Simulation summary

We ran WC on a neutral Al vacancy (site 1 of 3) in InAl3O6 in R3 (40-atom cell) and found that its total magnetization of the cell is 3 μ_B and its largest local magnetic moment (spin contribution) is 0.374 μ_B.
We ran PBE on Sc3Y2AlN6 in C2 and found that its mean nearest-neighbour (NN) distance of yttrium for a coordination number of 6 is 2.382 Å and its mean nearest-neighbour (NN) distance of aluminum for a coordination number of 6 is 2.266 Å.
We ran PBEsol on a (110) slab of gallium(III) arsenide (GaAs) (slab thickness = 10.1 Å) and found that its ionization potential is 4.92 eV. When the (110) surface of GaAs (F-43m) is measured, the ionisation energy is 5.5 eV (zinc blende, single crystal, (110) face, cleaved in UHV).
We ran PBE on the (11-20) Sn4C3Ge surface in P3m1 (slab thickness = 3.8 Å) and found that its surface energy σ is 0.66 J/m2.
When CoTiSi in Pnma is calculated with PBE, the average volume per atom is 13.0 Å³ per atom.
We ran PBEsol on a Zr(Ti) center in NbTiSi4 in F222 (1 out of 6) and found that its lattice parameter a is 4.811 Å, its cell parameter along the b axis is 8.282 Å, its cell length c is 8.602 Å, its doped-site bond distance d_avg, averaged over the 14 nearest neighbours is 2.875 Å and its ΔV/V (per-atom volumes) is 1.325 %.
When a v(N)^{×} center in Ta6CN2 in P-31m (vs. pure elements, 27 atoms/cell) is calculated with PBEsol (remark: doubtful: it includes the strain energy of another functional's geometry), the formation enthalpy is 4.32 eV.
When PdTiGe in P31m is calculated with PBEsol, the mean density of states in a window of roughly ±0.4 eV centred on EF is 0.648 states/eV per atom.
We ran HSE06@PBE on a (010) slab of gallium tantalate (GaTaO4) in Pmc2_1 (slab thickness = 15.0 Å) and found that its conduction band minimum below the vacuum level is 4.16 eV.
We ran PBEsol on a F(O) center (2-fold site) in alpha-Sr3P2O8 in R-3m (with 12.5% fluorine) and found that its total magnetization of the cell is 1 μ_B and its largest local magnetic moment (spin contribution) is 0.257 μ_B.
We ran PBE on a v(Mg)^{×} center in MgGeTi2O6 in R3 (vs. pure elements, 40 atoms/cell) and found that its formation enthalpy is 3.28 eV.
When the (100) surface of SnGeO4 in Pmn21 (9.3 Å film) is calculated with PBE, the conduction band minimum below the vacuum level is 6.32 eV.